{"compound": "BiAlTeO6", "space_group": "P-31c, #163", "system": "temperature: 300", "method": "Boltzmann equation in r2SCAN", "Tr(κ_L)/3 at room temperature from DFT (r2SCAN) and the Boltzmann transport equation [W/m·K]": 6.53, "lattice thermal conductivity along the least conductive direction at room temperature (r2SCAN) [W/m·K]": 5.10, "highest-to-lowest directional ratio of lattice thermal conductivity κ_l at room temperature obtained by solving the BTE with r2SCAN force constants": 1.42, "mean relative spectral width of the phonon modes at room temperature from Boltzmann transport theory at the r²SCAN level [%]": 1.17, "fraction of the phonon thermal conductivity carried by interband tunneling at room temperature (r2SCAN BTE) [%]": 5.80}
{"compound": "ordered SiAs0.5P0.5", "space_group": "R3m, #160", "system": "temperature: 300", "method": "Boltzmann equation in r2SCAN+rVV10", "Tr(κ_L)/3 at room temperature from DFT (r2SCAN) and the Boltzmann transport equation [W/m·K]": 63.42, "κ_lat along the lowest-conductivity axis (T = 300 K, BTE, r²SCAN) [W/m·K]": 3.86, "r2SCAN+rVV10 anisotropy ratio (max/min) of the lattice thermal conductivity at room temperature": 24.2, "mode-averaged phonon linewidth normalized by frequency at room temperature in r2SCAN with van der Waals corrections [%]": 0.4, "fraction of the phonon thermal conductivity carried by interband tunneling at room temperature (r2SCAN BTE) [%]": 0.05}
{"compound": "Ag2ZnSiTe4", "space_group": "I-4, #82", "system": "temperature: 300", "method": "Boltzmann equation in r2SCAN", "Tr(κ_L)/3 at room temperature from DFT (r2SCAN) and the Boltzmann transport equation [W/m·K]": 1.24, "κ_lat along the lowest-conductivity axis (T = 300 K, BTE, r²SCAN) [W/m·K]": 1.22, "highest-to-lowest directional ratio of lattice thermal conductivity κ_l at room temperature obtained by solving the BTE with r2SCAN force constants": 1.02, "mean relative spectral width of the phonon modes at room temperature from Boltzmann transport theory at the r²SCAN level [%]": 3.82, "fraction of the phonon thermal conductivity carried by interband tunneling at room temperature (r2SCAN BTE) [%]": 7.02}
{"compound": "MgVS2", "space_group": "R-3m", "system": "temperature: 300, grain: 20", "method": "Boltzmann equation in r2SCAN+rVV10", "remark": "without scattering by spins", "Tr(κ_L)/3 at room temperature from DFT (r2SCAN) and the Boltzmann transport equation [W/m·K]": 12.38, "κ_lat along the lowest-conductivity axis (T = 300 K, BTE, r²SCAN) [W/m·K]": 12.27, "highest-to-lowest directional ratio of lattice thermal conductivity κ_l at room temperature obtained by solving the BTE with r2SCAN force constants": 1.01, "average lattice thermal conductivity at room temperature for a grain size of 20 nm (r2SCAN+rVV10) [W/m·K]": 5.7}
{"compound": "LiSiBO4", "space_group": "I-4, #82", "system": "temperature: 300", "method": "Boltzmann equation in r2SCAN", "Tr(κ_L)/3 at room temperature from DFT (r2SCAN) and the Boltzmann transport equation [W/m·K]": 28.02, "lattice thermal conductivity along the least conductive direction at room temperature (r2SCAN) [W/m·K]": 27.5, "highest-to-lowest directional ratio of lattice thermal conductivity κ_l at room temperature obtained by solving the BTE with r2SCAN force constants": 1.03, "mean relative spectral width of the phonon modes at room temperature from Boltzmann transport theory at the r²SCAN level [%]": 0.83, "fraction of the phonon thermal conductivity carried by interband tunneling at room temperature (r2SCAN BTE) [%]": 0.79}
{"compound": "InSbSi2Te6", "space_group": "R3", "system": "temperature: 300", "method": "Boltzmann equation in r2SCAN+rVV10", "Tr(κ_L)/3 at room temperature from DFT (r2SCAN) and the Boltzmann transport equation [W/m·K]": 1.74, "κ_lat along the lowest-conductivity axis (T = 300 K, BTE, r²SCAN) [W/m·K]": 0.70, "highest-to-lowest directional ratio of lattice thermal conductivity κ_l at room temperature obtained by solving the BTE with r2SCAN force constants": 3.26, "mean relative spectral width of the phonon modes at room temperature from Boltzmann transport theory at the r²SCAN level [%]": 2.03, "fraction of the phonon thermal conductivity carried by interband tunneling at room temperature (r2SCAN BTE) [%]": 5.73}
{"compound": "ordered RbGa0.5Al0.5Sn2", "space_group": "Cc, #9", "system": "temperature: 300", "method": "Boltzmann equation in r2SCAN", "Tr(κ_L)/3 at room temperature from DFT (r2SCAN) and the Boltzmann transport equation [W/m·K]": 0.53, "κ_lat along the lowest-conductivity axis (T = 300 K, BTE, r²SCAN) [W/m·K]": 0.38, "highest-to-lowest directional ratio of lattice thermal conductivity κ_l at room temperature obtained by solving the BTE with r2SCAN force constants": 1.65, "mean relative spectral width of the phonon modes at room temperature from Boltzmann transport theory at the r²SCAN level [%]": 4.35, "fraction of the phonon thermal conductivity carried by interband tunneling at room temperature (r2SCAN BTE) [%]": 28.15}
{"compound": "ordered Mg0.25Zn0.75O", "space_group": "P-43m, #215", "system": "temperature: 300, grain: 20", "method": "Boltzmann equation in r2SCAN", "Tr(κ_L)/3 at room temperature from DFT (r2SCAN) and the Boltzmann transport equation [W/m·K]": 34.48, "κ_lat along the lowest-conductivity axis (T = 300 K, BTE, r²SCAN) [W/m·K]": 34.48, "highest-to-lowest directional ratio of lattice thermal conductivity κ_l at room temperature obtained by solving the BTE with r2SCAN force constants": 1.00, "mean relative spectral width of the phonon modes at room temperature from Boltzmann transport theory at the r²SCAN level [%]": 1.03, "fraction of the phonon thermal conductivity carried by interband tunneling at room temperature (r2SCAN BTE) [%]": 1.30, "average lattice thermal conductivity at room temperature for a grain size of 20 nm (r2SCAN) [W/m·K]": 7}